{"compound": "Rb5AgAs2", "space_group": "P6_3/mmc", "method": "r²SCAN+rVV10 shifted to the HSE06 gap", "calculated absorption onset relative to the band gap [eV]": 0.81, "lowest photon energy with direct absorption coefficient α_dir ≥ 10 μm⁻¹ [eV]": 2.01, "direct optical absorption coefficient α at λ = 589 nm [per μm]": 13, "ideal solar cell efficiency for a 0.5 μm thick absorber with direct absorption only [%]": 13.1}
{"compound": "KCeCr2O8", "space_group": "P-3m1", "method": "r²SCAN+U shifted to the HSE06 gap", "calculated absorption onset relative to the band gap [eV]": 0.09, "lowest photon energy with direct absorption coefficient α_dir ≥ 10 μm⁻¹ [eV]": 4.85, "direct optical absorption coefficient α at λ = 589 nm [per μm]": 2.2, "ideal solar cell efficiency for a 0.5 μm thick absorber with direct absorption only [%]": 9.6}
{"compound": "BiFeSbO6", "space_group": "P-3", "method": "r²SCAN+U shifted to the HSE06 gap", "calculated absorption onset relative to the band gap [eV]": 0.36, "lowest photon energy with direct absorption coefficient α_dir ≥ 10 μm⁻¹ [eV]": 1.57, "direct optical absorption coefficient α at λ = 589 nm [per μm]": 15, "ideal solar cell efficiency for a 0.5 μm thick absorber with direct absorption only [%]": 22.2}
{"compound": "AmS2I2", "space_group": "P-1", "method": "r²SCAN+rVV10 shifted to the HSE06 gap", "calculated absorption onset relative to the band gap [eV]": 0.11, "lowest photon energy with direct absorption coefficient α_dir ≥ 10 μm⁻¹ [eV]": 0.94, "direct optical absorption coefficient α at λ = 589 nm [per μm]": 17, "ideal solar cell efficiency for a 0.5 μm thick absorber with direct absorption only [%]": 20.7}
{"compound": "C30H22Cl4CuN8O4", "space_group": "P-1", "method": "r²SCAN+rVV10 shifted to the HSE06 gap", "calculated absorption onset relative to the band gap [eV]": 0.47, "lowest photon energy with direct absorption coefficient α_dir ≥ 10 μm⁻¹ [eV]": 3.31, "direct optical absorption coefficient α at λ = 589 nm [per μm]": 0.00, "ideal solar cell efficiency for a 0.5 μm thick absorber with direct absorption only [%]": 4.5}
{"compound": "Bi4HgS7", "space_group": "Cm", "method": "r²SCAN+rVV10 shifted to the HSE06 gap", "calculated absorption onset relative to the band gap [eV]": 0.54, "lowest photon energy with direct absorption coefficient α_dir ≥ 10 μm⁻¹ [eV]": 2.38, "direct optical absorption coefficient α at λ = 589 nm [per μm]": 1.9, "ideal solar cell efficiency for a 0.5 μm thick absorber with direct absorption only [%]": 17.1}
{"compound": "BaAg2NpBr8", "space_group": "P-1", "method": "r²SCAN+rVV10 shifted to the HSE06 gap", "calculated absorption onset relative to the band gap [eV]": 0.05, "lowest photon energy with direct absorption coefficient α_dir ≥ 10 μm⁻¹ [eV]": 4.62, "direct optical absorption coefficient α at λ = 589 nm [per μm]": 2.4, "ideal solar cell efficiency for a 0.5 μm thick absorber with direct absorption only [%]": 19.6}
{"compound": "Sn2SiS4", "space_group": "P2_1/c", "method": "r²SCAN+rVV10 shifted to the HSE06 gap", "calculated absorption onset relative to the band gap [eV]": 0.22, "lowest photon energy with direct absorption coefficient α_dir ≥ 10 μm⁻¹ [eV]": 3.02, "direct optical absorption coefficient α at λ = 589 nm [per μm]": 0.00, "ideal solar cell efficiency for a 0.5 μm thick absorber with direct absorption only [%]": 7.6}
{"compound": "RbBiBeS3", "space_group": "P2_1/m", "method": "r²SCAN shifted to the HSE06 gap with spin–orbit coupling", "calculated absorption onset relative to the band gap [eV]": 0.17, "lowest photon energy with direct absorption coefficient α_dir ≥ 10 μm⁻¹ [eV]": 2.40, "direct optical absorption coefficient α at λ = 589 nm [per μm]": 0.00, "ideal solar cell efficiency for a 0.5 μm thick absorber with direct absorption only [%]": 15.7}
{"compound": "AgScSeS", "space_group": "Cm", "method": "r²SCAN shifted to the HSE06 gap", "calculated absorption onset relative to the band gap [eV]": 0.86, "lowest photon energy with direct absorption coefficient α_dir ≥ 10 μm⁻¹ [eV]": 2.58, "direct optical absorption coefficient α at λ = 589 nm [per μm]": 0.00, "ideal solar cell efficiency for a 0.5 μm thick absorber with direct absorption only [%]": 7.6}
{"compound": "Cs3LaBi2Se6", "space_group": "C2/m", "method": "r²SCAN+rVV10 shifted to the HSE06 gap", "calculated absorption onset relative to the band gap [eV]": 0.35, "lowest photon energy with direct absorption coefficient α_dir ≥ 10 μm⁻¹ [eV]": 3.03, "direct optical absorption coefficient α at λ = 589 nm [per μm]": 0.00, "ideal solar cell efficiency for a 0.5 μm thick absorber with direct absorption only [%]": 5.5}
{"compound": "FrLiPo", "space_group": "P4/nmm", "method": "r²SCAN+rVV10 shifted to the HSE06 gap", "calculated absorption onset relative to the band gap [eV]": 0.15, "lowest photon energy with direct absorption coefficient α_dir ≥ 10 μm⁻¹ [eV]": 2.95, "direct optical absorption coefficient α at λ = 589 nm [per μm]": 1.6, "ideal solar cell efficiency for a 0.5 μm thick absorber with direct absorption only [%]": 19.8}
{"compound": "Na2TbScSe4", "space_group": "P2/m", "method": "r²SCAN shifted to the HSE06 gap", "remark": "4f levels left out", "calculated absorption onset relative to the band gap [eV]": 0.75, "lowest photon energy with direct absorption coefficient α_dir ≥ 10 μm⁻¹ [eV]": 3.29, "direct optical absorption coefficient α at λ = 589 nm [per μm]": 0.00, "ideal solar cell efficiency for a 0.5 μm thick absorber with direct absorption only [%]": 4.8}
{"compound": "KLiY2Se4", "space_group": "Cmcm", "method": "r²SCAN+rVV10 shifted to the HSE06 gap", "calculated absorption onset relative to the band gap [eV]": 0.47, "lowest photon energy with direct absorption coefficient α_dir ≥ 10 μm⁻¹ [eV]": 3.49, "direct optical absorption coefficient α at λ = 589 nm [per μm]": 0.00, "ideal solar cell efficiency for a 0.5 μm thick absorber with direct absorption only [%]": 6.6}
{"compound": "Ba2BiI", "space_group": "R-3m", "method": "r²SCAN+rVV10 shifted to the HSE06 gap", "calculated absorption onset relative to the band gap [eV]": 0.12, "lowest photon energy with direct absorption coefficient α_dir ≥ 10 μm⁻¹ [eV]": 2.01, "direct optical absorption coefficient α at λ = 589 nm [per μm]": 12, "ideal solar cell efficiency for a 0.5 μm thick absorber with direct absorption only [%]": 28.8}
{"compound": "Ba11InAs9", "space_group": "Iba2", "method": "r²SCAN+rVV10 shifted to the HSE06 gap", "calculated absorption onset relative to the band gap [eV]": 0.12, "lowest photon energy with direct absorption coefficient α_dir ≥ 10 μm⁻¹ [eV]": 1.87, "direct optical absorption coefficient α at λ = 589 nm [per μm]": 20, "ideal solar cell efficiency for a 0.5 μm thick absorber with direct absorption only [%]": 28.0}
{"compound": "HfSeS", "space_group": "P3m1", "method": "r²SCAN+rVV10 shifted to the HSE06 gap", "calculated absorption onset relative to the band gap [eV]": 1.02, "lowest photon energy with direct absorption coefficient α_dir ≥ 10 μm⁻¹ [eV]": 2.55, "direct optical absorption coefficient α at λ = 589 nm [per μm]": 0.00, "ideal solar cell efficiency for a 0.5 μm thick absorber with direct absorption only [%]": 6.8}
{"compound": "Li2MgNpSe4", "space_group": "P2/m", "method": "r²SCAN shifted to the HSE06 gap", "calculated absorption onset relative to the band gap [eV]": 0.26, "lowest photon energy with direct absorption coefficient α_dir ≥ 10 μm⁻¹ [eV]": 2.37, "direct optical absorption coefficient α at λ = 589 nm [per μm]": 0.38, "ideal solar cell efficiency for a 0.5 μm thick absorber with direct absorption only [%]": 17.1}
{"compound": "LiBiI4", "space_group": "P2/m", "method": "r²SCAN+rVV10 shifted to the HSE06 gap", "calculated absorption onset relative to the band gap [eV]": 0.34, "lowest photon energy with direct absorption coefficient α_dir ≥ 10 μm⁻¹ [eV]": 3.12, "direct optical absorption coefficient α at λ = 589 nm [per μm]": 0.00, "ideal solar cell efficiency for a 0.5 μm thick absorber with direct absorption only [%]": 6.8}
{"compound": "Ag5SbS4", "space_group": "Cmc21", "method": "r²SCAN shifted to the HSE06 gap", "calculated absorption onset relative to the band gap [eV]": 0.19, "lowest photon energy with direct absorption coefficient α_dir ≥ 10 μm⁻¹ [eV]": 2.57, "direct optical absorption coefficient α at λ = 589 nm [per μm]": 5.4, "ideal solar cell efficiency for a 0.5 μm thick absorber with direct absorption only [%]": 25.3}
{"compound": "CsNpVO6", "space_group": "Imma", "method": "r²SCAN shifted to the HSE06 gap", "calculated absorption onset relative to the band gap [eV]": 0.70, "lowest photon energy with direct absorption coefficient α_dir ≥ 10 μm⁻¹ [eV]": 2.93, "direct optical absorption coefficient α at λ = 589 nm [per μm]": 0.0064, "ideal solar cell efficiency for a 0.5 μm thick absorber with direct absorption only [%]": 9.3}
{"compound": "Li2ZrI6", "space_group": "R-3", "method": "r²SCAN shifted to the HSE06 gap with spin–orbit coupling", "calculated absorption onset relative to the band gap [eV]": 0.13, "lowest photon energy with direct absorption coefficient α_dir ≥ 10 μm⁻¹ [eV]": 2.62, "direct optical absorption coefficient α at λ = 589 nm [per μm]": 0.00, "ideal solar cell efficiency for a 0.5 μm thick absorber with direct absorption only [%]": 14.7}
{"compound": "CeCrBO5", "space_group": "C2/c", "method": "r²SCAN+U shifted to the HSE06 gap", "calculated absorption onset relative to the band gap [eV]": 0.03, "lowest photon energy with direct absorption coefficient α_dir ≥ 10 μm⁻¹ [eV]": 2.45, "direct optical absorption coefficient α at λ = 589 nm [per μm]": 2.5, "ideal solar cell efficiency for a 0.5 μm thick absorber with direct absorption only [%]": 22.0}
{"compound": "RbAu3S2", "space_group": "P-3m1", "method": "r²SCAN+rVV10 shifted to the HSE06 gap", "calculated absorption onset relative to the band gap [eV]": 0.38, "lowest photon energy with direct absorption coefficient α_dir ≥ 10 μm⁻¹ [eV]": 2.91, "direct optical absorption coefficient α at λ = 589 nm [per μm]": 0.00, "ideal solar cell efficiency for a 0.5 μm thick absorber with direct absorption only [%]": 6.9}
{"compound": "SnGeSe2", "space_group": "R3m", "method": "r²SCAN+rVV10 shifted to the HSE06 gap", "calculated absorption onset relative to the band gap [eV]": 1.16, "lowest photon energy with direct absorption coefficient α_dir ≥ 10 μm⁻¹ [eV]": 1.53, "direct optical absorption coefficient α at λ = 589 nm [per μm]": 21, "ideal solar cell efficiency for a 0.5 μm thick absorber with direct absorption only [%]": 1.0}
{"compound": "Ba2PtAmO6", "space_group": "C2/m", "method": "r²SCAN shifted to the HSE06 gap", "calculated absorption onset relative to the band gap [eV]": 0.09, "lowest photon energy with direct absorption coefficient α_dir ≥ 10 μm⁻¹ [eV]": 2.37, "direct optical absorption coefficient α at λ = 589 nm [per μm]": 0.00, "ideal solar cell efficiency for a 0.5 μm thick absorber with direct absorption only [%]": 18.2}
{"compound": "Bi2Cu2ZrO4Se2", "space_group": "I4/mmm", "method": "r²SCAN shifted to the HSE06 gap", "calculated absorption onset relative to the band gap [eV]": 0.37, "lowest photon energy with direct absorption coefficient α_dir ≥ 10 μm⁻¹ [eV]": 2.19, "direct optical absorption coefficient α at λ = 589 nm [per μm]": 8.1, "ideal solar cell efficiency for a 0.5 μm thick absorber with direct absorption only [%]": 21.4}
{"compound": "KNa4SnSb3", "space_group": "P2_1/c", "method": "r²SCAN+rVV10 shifted to the HSE06 gap", "calculated absorption onset relative to the band gap [eV]": 0.35, "lowest photon energy with direct absorption coefficient α_dir ≥ 10 μm⁻¹ [eV]": 1.58, "direct optical absorption coefficient α at λ = 589 nm [per μm]": 25, "ideal solar cell efficiency for a 0.5 μm thick absorber with direct absorption only [%]": 21.3}
{"compound": "Li3Ce2YSe6", "space_group": "C2/m", "method": "r²SCAN shifted to the HSE06 gap", "calculated absorption onset relative to the band gap [eV]": 0.53, "lowest photon energy with direct absorption coefficient α_dir ≥ 10 μm⁻¹ [eV]": 4.84, "direct optical absorption coefficient α at λ = 589 nm [per μm]": 0.00, "ideal solar cell efficiency for a 0.5 μm thick absorber with direct absorption only [%]": 2.9}
{"compound": "Ho2ZrS5", "space_group": "Pnma", "method": "r²SCAN shifted to the HSE06 gap", "remark": "4f levels left out", "calculated absorption onset relative to the band gap [eV]": 0.47, "lowest photon energy with direct absorption coefficient α_dir ≥ 10 μm⁻¹ [eV]": 3.02, "direct optical absorption coefficient α at λ = 589 nm [per μm]": 0.080, "ideal solar cell efficiency for a 0.5 μm thick absorber with direct absorption only [%]": 10.8}
{"compound": "EuFeOSe", "space_group": "Cmc21", "method": "r²SCAN shifted to the HSE06 gap", "calculated absorption onset relative to the band gap [eV]": 0.04, "lowest photon energy with direct absorption coefficient α_dir ≥ 10 μm⁻¹ [eV]": 1.85, "direct optical absorption coefficient α at λ = 589 nm [per μm]": 30, "ideal solar cell efficiency for a 0.5 μm thick absorber with direct absorption only [%]": 26.7}
{"compound": "Cs3LiCe2Se6", "space_group": "C2/m", "method": "r²SCAN+rVV10 shifted to the HSE06 gap", "calculated absorption onset relative to the band gap [eV]": 0.17, "lowest photon energy with direct absorption coefficient α_dir ≥ 10 μm⁻¹ [eV]": 2.24, "direct optical absorption coefficient α at λ = 589 nm [per μm]": 0.20, "ideal solar cell efficiency for a 0.5 μm thick absorber with direct absorption only [%]": 18.1}